Relaxed structures from a DFT study of EtOH adsorbed on hydroxylated MgO(111), with 13.1 bridging OH per nm²

They can include metastable forms and reference structures, such as a clean host or a free molecule. Learned potentials proposed many of the starting structures, and made any amorphous part.

A slab (C2H30Mg36O49), relaxed in r2SCAN+rVV10 with the first 36 atoms held:
117
Lattice="10.2758 0 0 -5.1379 8.8991 0 0 0 30" pbc="T T F"
H 0.854 1.482 5
H 5.992 1.482 5
H 3.423 2.966 5
H 8.561 2.966 5
H 0.854 4.449 5
H 5.992 4.449 5
H -1.714 5.932 5
H 3.423 5.932 5
H 0.854 7.415 5
H 5.992 7.415 5
H -1.714 8.898 5
H 3.424 8.898 5
O 0.855 1.48 5.954
O 5.993 1.48 5.954
O 3.424 2.963 5.954
O 8.562 2.963 5.954
O 0.855 4.446 5.954
O 5.993 4.446 5.954
O -1.714 5.929 5.954
O 3.424 5.929 5.954
O 0.855 7.412 5.954
O 5.993 7.412 5.954
O -1.714 8.896 5.954
O 3.424 8.896 5.954
Mg 2.567 1.48 7.016
Mg 7.705 1.48 7.016
Mg -0.002 2.963 7.016
Mg 5.136 2.963 7.016
Mg 2.567 4.446 7.016
Mg 7.705 4.446 7.016
Mg -0.002 5.93 7.016
Mg 5.136 5.93 7.016
Mg -2.57 7.413 7.016
Mg 2.567 7.413 7.016
Mg -0.002 8.896 7.016
Mg 5.136 8.896 7.016
O 4.28 1.48 8.233
O 9.417 1.481 8.235
O 1.708 2.963 8.235
O 6.849 2.963 8.236
O -0.859 4.447 8.235
O 4.28 4.447 8.234
O 1.711 5.931 8.233
O 6.849 5.93 8.235
O -0.858 7.413 8.234
O 4.28 7.412 8.236
O -3.427 8.896 8.234
O 1.712 8.897 8.236
Mg 0.853 1.478 9.449
Mg 5.989 1.474 9.441
Mg -1.712 2.965 9.442
Mg 3.422 2.963 9.444
Mg 0.857 4.449 9.445
Mg 5.991 4.452 9.443
Mg -1.716 5.933 9.448
Mg 3.424 5.931 9.45
Mg -1.716 8.895 9.449
Mg 0.856 7.412 9.45
Mg 5.993 7.415 9.452
Mg 3.426 8.894 9.45
O 10.272 0 10.658
O 2.568 1.481 10.654
O 7.707 1.483 10.662
O -0.015 2.963 10.664
O 5.136 2.962 10.652
O 2.57 4.446 10.653
O 7.701 4.448 10.665
O 0.002 5.93 10.654
O 5.138 5.929 10.665
O -2.571 7.412 10.662
O 2.569 7.414 10.663
O 0 8.895 10.659
Mg 6.843 2.944 11.825
Mg 1.705 0.005 11.886
Mg 4.278 1.476 11.88
Mg 9.408 1.487 11.886
Mg 1.717 2.963 11.872
Mg 4.29 4.442 11.873
Mg -0.838 4.457 11.863
Mg -3.424 5.936 11.892
Mg 1.719 5.923 11.889
Mg -0.856 7.413 11.881
Mg 4.282 7.418 11.888
Mg 1.712 8.887 11.889
O 8.564 0.005 12.939
O 0.845 1.49 12.933
O 6.004 1.486 12.927
O 3.439 2.964 12.939
O 0.867 4.444 12.935
O -1.708 5.919 12.943
O 3.447 5.921 12.943
O 0.857 7.407 12.941
O 5.995 7.412 12.944
O -1.713 8.895 12.94
O -1.702 3.01 13.04
O 6.042 4.416 12.958
H 7.985 3.484 13.633
H 3.397 0.023 13.894
H 8.608 0.059 13.891
H 5.949 1.507 13.879
H 0.83 1.55 13.888
H 3.313 2.964 13.885
H 0.802 4.334 13.884
H 5.8 4.474 13.88
H 3.354 5.928 13.893
H -1.635 5.973 13.893
H 0.862 7.395 13.895
H -4.29 7.458 13.897
H -0.613 2.87 14.369
O -0.144 2.881 15.244
H 7.781 1.532 15.27
H -1.799 3.785 16.108
C 8.282 1.642 16.235
C -1.149 2.905 16.239
H 8.913 0.765 16.398
H 7.522 1.672 17.02
H -0.642 3.024 17.2

A slab (C2H30Mg36O49), relaxed in r2SCAN+rVV10 with the first 36 atoms held:
117
Lattice="10.2758 0 0 -5.1379 8.8991 0 0 0 30" pbc="T T F"
H 0.854 1.482 5
H 5.992 1.482 5
H 3.423 2.966 5
H 8.561 2.966 5
H 0.854 4.449 5
H 5.992 4.449 5
H -1.714 5.932 5
H 3.423 5.932 5
H 0.854 7.415 5
H 5.992 7.415 5
H -1.714 8.898 5
H 3.424 8.898 5
O 0.855 1.48 5.954
O 5.993 1.48 5.954
O 3.424 2.963 5.954
O 8.562 2.963 5.954
O 0.855 4.446 5.954
O 5.993 4.446 5.954
O -1.714 5.929 5.954
O 3.424 5.929 5.954
O 0.855 7.412 5.954
O 5.993 7.412 5.954
O -1.714 8.896 5.954
O 3.424 8.896 5.954
Mg 2.567 1.48 7.016
Mg 7.705 1.48 7.016
Mg -0.002 2.963 7.016
Mg 5.136 2.963 7.016
Mg 2.567 4.446 7.016
Mg 7.705 4.446 7.016
Mg -0.002 5.93 7.016
Mg 5.136 5.93 7.016
Mg -2.57 7.413 7.016
Mg 2.567 7.413 7.016
Mg -0.002 8.896 7.016
Mg 5.136 8.896 7.016
O 4.28 1.48 8.235
O 9.418 1.479 8.233
O 1.712 2.962 8.234
O 6.849 2.964 8.235
O -0.859 4.447 8.232
O 4.279 4.446 8.235
O 1.71 5.93 8.235
O 6.849 5.931 8.236
O -0.859 7.413 8.236
O 4.28 7.413 8.236
O -3.427 8.895 8.236
O 1.711 8.896 8.234
Mg 3.421 0 9.447
Mg 5.994 1.479 9.449
Mg 8.563 2.961 9.445
Mg 0.856 4.444 9.445
Mg 5.989 4.442 9.445
Mg -1.716 5.931 9.439
Mg 3.423 5.928 9.45
Mg 0.861 7.413 9.443
Mg 5.991 7.416 9.448
Mg 0.854 1.481 9.451
Mg 3.422 2.962 9.451
Mg 3.425 8.897 9.451
O -0.003 2.965 10.648
O 2.566 1.478 10.664
O 7.707 1.481 10.659
O 5.136 2.96 10.658
O 2.565 4.446 10.66
O -2.566 4.454 10.659
O -0.009 5.928 10.656
O 5.136 5.926 10.657
O -2.571 7.414 10.671
O 2.568 7.411 10.66
O 0.002 8.894 10.656
O 5.137 8.896 10.663
Mg -0.832 7.41 11.845
Mg 1.707 0.003 11.892
Mg -0.86 1.492 11.888
Mg 4.279 1.472 11.878
Mg 1.701 2.97 11.888
Mg 6.852 2.954 11.884
Mg 4.278 4.435 11.887
Mg -0.861 4.453 11.856
Mg 1.716 5.921 11.886
Mg 6.838 5.907 11.855
Mg 4.286 7.409 11.879
Mg 1.72 8.892 11.888
O 0.855 1.479 12.946
O 5.988 1.469 12.94
O 3.418 2.946 12.942
O -1.713 2.983 12.933
O 5.993 4.436 12.931
O 0.835 4.454 12.935
O 3.434 5.926 12.94
O 0.858 7.406 12.931
O 3.439 8.892 12.942
O -1.732 5.963 13.05
O -4.253 7.394 12.953
O -1.712 8.854 12.953
H -2.101 6.664 13.596
H 8.526 0.042 13.894
H 3.485 0.147 13.886
H 6.035 1.512 13.892
H 0.805 1.568 13.895
H 3.399 3.018 13.893
H -1.642 3.097 13.882
H 6.075 4.437 13.881
H 0.706 4.451 13.884
H 3.383 5.911 13.892
H 0.791 7.333 13.88
H 5.832 7.461 13.886
H -1.254 5.087 14.402
O -0.992 4.624 15.246
H 6.816 5.792 15.422
C -3.058 5.334 16.33
C -1.538 5.369 16.315
H -1.193 6.415 16.274
H 6.865 4.301 16.376
H -1.143 4.939 17.239
H 6.818 5.875 17.191

A slab (C2H30Mg36O49), relaxed in r2SCAN+rVV10 with the first 36 atoms held:
117
Lattice="10.2758 0 0 -5.1379 8.8991 0 0 0 30" pbc="T T F"
H 0.854 1.482 5
H 5.992 1.482 5
H 3.423 2.966 5
H 8.561 2.966 5
H 0.854 4.449 5
H 5.992 4.449 5
H -1.714 5.932 5
H 3.423 5.932 5
H 0.854 7.415 5
H 5.992 7.415 5
H -1.714 8.898 5
H 3.424 8.898 5
O 0.855 1.48 5.954
O 5.993 1.48 5.954
O 3.424 2.963 5.954
O 8.562 2.963 5.954
O 0.855 4.446 5.954
O 5.993 4.446 5.954
O -1.714 5.929 5.954
O 3.424 5.929 5.954
O 0.855 7.412 5.954
O 5.993 7.412 5.954
O -1.714 8.896 5.954
O 3.424 8.896 5.954
Mg 2.567 1.48 7.016
Mg 7.705 1.48 7.016
Mg -0.002 2.963 7.016
Mg 5.136 2.963 7.016
Mg 2.567 4.446 7.016
Mg 7.705 4.446 7.016
Mg -0.002 5.93 7.016
Mg 5.136 5.93 7.016
Mg -2.57 7.413 7.016
Mg 2.567 7.413 7.016
Mg -0.002 8.896 7.016
Mg 5.136 8.896 7.016
O 4.279 1.48 8.235
O 9.418 1.479 8.233
O 1.712 2.963 8.234
O 6.849 2.964 8.235
O -0.859 4.447 8.232
O 4.279 4.446 8.235
O 1.71 5.93 8.235
O 6.849 5.931 8.236
O -0.859 7.414 8.236
O 4.28 7.413 8.236
O -3.427 8.896 8.236
O 1.711 8.896 8.234
Mg 3.421 0 9.447
Mg 5.994 1.48 9.449
Mg 8.563 2.961 9.445
Mg 0.856 4.444 9.445
Mg 5.989 4.443 9.445
Mg -1.716 5.931 9.439
Mg 3.423 5.928 9.45
Mg 0.861 7.414 9.443
Mg 5.991 7.416 9.448
Mg 0.854 1.481 9.451
Mg 3.422 2.963 9.451
Mg 3.425 8.897 9.451
O -0.003 2.966 10.649
O 2.566 1.479 10.664
O 7.706 1.482 10.659
O 5.136 2.961 10.658
O 2.564 4.446 10.66
O -2.566 4.454 10.658
O -0.009 5.929 10.656
O 5.136 5.926 10.657
O -2.571 7.414 10.67
O 2.568 7.411 10.66
O 0.002 8.895 10.656
O 5.137 8.897 10.663
Mg -0.832 7.41 11.844
Mg 1.707 0.004 11.891
Mg -0.86 1.492 11.888
Mg 4.279 1.473 11.878
Mg 1.701 2.97 11.888
Mg 6.852 2.955 11.884
Mg 4.278 4.436 11.887
Mg -0.862 4.454 11.856
Mg 1.716 5.922 11.887
Mg 6.838 5.908 11.855
Mg 4.285 7.41 11.878
Mg 1.72 8.892 11.888
O 0.854 1.479 12.946
O 5.988 1.469 12.94
O 3.418 2.946 12.942
O -1.714 2.984 12.933
O 5.993 4.437 12.931
O 0.835 4.455 12.936
O 3.434 5.927 12.94
O 0.858 7.407 12.931
O 3.439 8.892 12.942
O -1.733 5.964 13.047
O -4.254 7.394 12.953
O -1.712 8.854 12.953
H -2.1 6.667 13.594
H 8.525 0.042 13.894
H 3.485 0.148 13.886
H 6.035 1.513 13.891
H 0.805 1.568 13.895
H 3.4 3.019 13.893
H -1.647 3.096 13.883
H 6.076 4.439 13.881
H 0.704 4.453 13.885
H 3.384 5.912 13.892
H 0.791 7.335 13.88
H 5.831 7.465 13.886
H -1.26 5.088 14.401
O -1.004 4.634 15.251
H 6.818 5.83 15.405
H -1.181 6.449 16.239
C -3.059 5.393 16.325
C -1.539 5.409 16.306
H 6.851 4.366 16.401
H -1.145 4.996 17.238
H 6.826 5.963 17.172

A slab (C2H30Mg36O49), relaxed in r2SCAN+rVV10 with the first 36 atoms held:
117
Lattice="10.2758 0 0 -5.1379 8.8991 0 0 0 30" pbc="T T F"
H 0.854 1.482 5
H 5.992 1.482 5
H 3.423 2.966 5
H 8.561 2.966 5
H 0.854 4.449 5
H 5.992 4.449 5
H -1.714 5.932 5
H 3.423 5.932 5
H 0.854 7.415 5
H 5.992 7.415 5
H -1.714 8.898 5
H 3.424 8.898 5
O 0.855 1.48 5.954
O 5.993 1.48 5.954
O 3.424 2.963 5.954
O 8.562 2.963 5.954
O 0.855 4.446 5.954
O 5.993 4.446 5.954
O -1.714 5.929 5.954
O 3.424 5.929 5.954
O 0.855 7.412 5.954
O 5.993 7.412 5.954
O -1.714 8.896 5.954
O 3.424 8.896 5.954
Mg 2.567 1.48 7.016
Mg 7.705 1.48 7.016
Mg -0.002 2.963 7.016
Mg 5.136 2.963 7.016
Mg 2.567 4.446 7.016
Mg 7.705 4.446 7.016
Mg -0.002 5.93 7.016
Mg 5.136 5.93 7.016
Mg -2.57 7.413 7.016
Mg 2.567 7.413 7.016
Mg -0.002 8.896 7.016
Mg 5.136 8.896 7.016
O 4.281 1.48 8.233
O 9.417 1.48 8.235
O 1.708 2.963 8.235
O 6.85 2.964 8.236
O -0.859 4.447 8.235
O 4.28 4.447 8.232
O 1.71 5.931 8.235
O 6.85 5.929 8.236
O -0.857 7.413 8.236
O 4.28 7.413 8.235
O -3.427 8.896 8.233
O 1.711 8.896 8.236
Mg 0.856 1.478 9.444
Mg 5.992 1.475 9.444
Mg 3.424 2.964 9.442
Mg 8.564 2.963 9.443
Mg 0.852 4.449 9.449
Mg 5.99 4.453 9.441
Mg 3.422 5.932 9.448
Mg -4.282 7.415 9.45
Mg -1.714 8.895 9.45
Mg 3.423 8.894 9.448
Mg -1.712 5.931 9.451
Mg 0.855 7.412 9.453
O 2.57 4.447 10.65
O 2.57 1.481 10.652
O 7.701 1.48 10.665
O -0.015 2.962 10.662
O 5.136 2.965 10.651
O 7.708 4.445 10.665
O -0.003 5.926 10.663
O 5.138 5.932 10.658
O -2.569 7.414 10.662
O 2.568 7.414 10.662
O -5.136 8.898 10.656
O 0.001 8.897 10.665
Mg 6.845 2.982 11.832
Mg 1.719 0.005 11.888
Mg -0.841 1.473 11.867
Mg 4.29 1.485 11.874
Mg 1.718 2.964 11.86
Mg -0.865 4.44 11.893
Mg 4.278 4.451 11.875
Mg -3.429 5.94 11.886
Mg 1.708 5.923 11.889
Mg -0.856 7.41 11.887
Mg 4.281 7.415 11.881
Mg 1.714 8.892 11.892
O 3.444 0.007 12.943
O 8.568 0.009 12.943
O 0.867 1.49 12.937
O 3.435 2.964 12.935
O 0.854 4.438 12.927
O 6.002 4.443 12.926
O -1.716 5.925 12.939
O 3.428 5.932 12.94
O -4.28 7.421 12.942
O 0.857 7.416 12.945
O 6.036 1.509 12.956
O 8.577 2.925 13.041
H 8.012 2.462 13.665
H 3.368 0.001 13.894
H 5.825 1.448 13.885
H 0.834 1.578 13.888
H 3.333 2.961 13.884
H 0.876 4.246 13.865
H 5.92 4.428 13.877
H -1.717 5.911 13.893
H 3.392 5.909 13.893
H -4.29 7.432 13.896
H 0.853 7.361 13.897
H 3.496 8.872 13.895
H -0.669 3.132 14.434
H 7.628 4.309 15.204
O -0.183 3.162 15.297
H -0.344 5.219 15.533
C -0.658 4.282 16.023
C -2.168 4.274 16.186
H 7.784 3.365 16.697
H -2.504 5.137 16.767
H -0.168 4.252 17

A slab (C2H30Mg36O49), relaxed in r2SCAN+rVV10 with the first 36 atoms held:
117
Lattice="10.2758 0 0 -5.1379 8.8991 0 0 0 30" pbc="T T F"
H 0.854 1.482 5
H 5.992 1.482 5
H 3.423 2.966 5
H 8.561 2.966 5
H 0.854 4.449 5
H 5.992 4.449 5
H -1.714 5.932 5
H 3.423 5.932 5
H 0.854 7.415 5
H 5.992 7.415 5
H -1.714 8.898 5
H 3.424 8.898 5
O 0.855 1.48 5.954
O 5.993 1.48 5.954
O 3.424 2.963 5.954
O 8.562 2.963 5.954
O 0.855 4.446 5.954
O 5.993 4.446 5.954
O -1.714 5.929 5.954
O 3.424 5.929 5.954
O 0.855 7.412 5.954
O 5.993 7.412 5.954
O -1.714 8.896 5.954
O 3.424 8.896 5.954
Mg 2.567 1.48 7.016
Mg 7.705 1.48 7.016
Mg -0.002 2.963 7.016
Mg 5.136 2.963 7.016
Mg 2.567 4.446 7.016
Mg 7.705 4.446 7.016
Mg -0.002 5.93 7.016
Mg 5.136 5.93 7.016
Mg -2.57 7.413 7.016
Mg 2.567 7.413 7.016
Mg -0.002 8.896 7.016
Mg 5.136 8.896 7.016
O 4.281 1.48 8.233
O 9.417 1.479 8.231
O 1.712 2.965 8.234
O 6.848 2.963 8.235
O -0.859 4.448 8.234
O 4.279 4.447 8.236
O 1.711 5.929 8.237
O 6.849 5.93 8.235
O -0.858 7.412 8.236
O 4.28 7.413 8.236
O -3.427 8.895 8.232
O 1.711 8.896 8.235
Mg 0.853 1.478 9.44
Mg 5.993 1.48 9.446
Mg 3.426 2.965 9.445
Mg 8.561 2.963 9.444
Mg 0.854 4.449 9.447
Mg -1.715 5.93 9.448
Mg 5.994 7.412 9.447
Mg -1.715 8.895 9.445
Mg 3.423 8.897 9.446
Mg 5.991 4.448 9.45
Mg 3.423 5.929 9.453
Mg 0.856 7.411 9.451
O 2.567 1.477 10.648
O -0.006 2.959 10.643
O 0 0 10.659
O 7.705 1.481 10.659
O 5.135 2.965 10.661
O 2.571 4.449 10.671
O 7.704 4.446 10.66
O 0.002 5.929 10.666
O 5.138 5.93 10.663
O -2.57 7.412 10.661
O 2.567 7.415 10.662
O -0.003 8.897 10.658
Mg 1.708 2.96 11.849
Mg 1.709 0.002 11.881
Mg -0.854 1.481 11.876
Mg 4.28 1.479 11.866
Mg 6.85 2.963 11.879
Mg -0.859 4.445 11.869
Mg 4.28 4.443 11.898
Mg 1.705 5.922 11.909
Mg 6.848 5.93 11.884
Mg -0.859 7.414 11.881
Mg 4.281 7.415 11.865
Mg 1.712 8.897 11.876
O 3.422 0.002 12.942
O 0.855 1.487 12.944
O 5.99 1.479 12.939
O 3.414 2.952 12.939
O 8.564 2.961 12.941
O 0.842 4.428 12.939
O 5.996 4.444 12.945
O -1.715 5.929 12.94
O 3.428 5.936 12.948
O 0.852 7.42 12.942
O 5.988 7.413 12.941
O 3.423 8.891 12.941
H 0.769 4.138 13.847
H 8.615 0.065 13.89
H 5.983 1.494 13.892
H 0.924 1.629 13.886
H 3.358 2.779 13.875
H -1.692 2.974 13.894
H 5.979 4.443 13.899
H -1.692 5.907 13.893
H 3.494 6.109 13.883
H -4.258 7.47 13.892
H 0.871 7.482 13.893
H -1.729 8.891 13.895
H 2.746 4.472 14.922
H 0.724 5.841 15.284
O 1.36 3.273 15.75
C 2.216 4.418 15.875
C 1.429 5.691 16.104
H 2.099 6.554 16.143
H 0.816 3.225 16.541
H 2.945 4.254 16.679
H 0.878 5.655 17.049
